DFT results

SiF3CH3(ads) on the mixed Si–Ti termination of C54-TiSi2(131) (unit cell edges a < b < c) by rev-vdW-DF2 => shortest F–Ti bond length between adsorbate and surface 2.19 Å, d(C–H) in the adsorbate 1.10 Å, d(C–Si) in the adsorbate 1.82 Å, longest silicon-fluorine bond length in the adsorbate 1.64 Å